First-principles data

ScAsSe (001) surface (Pnma, no. 62), film thickness 18.1 Å; DFT (LDA); ionization energy: 4.96 eV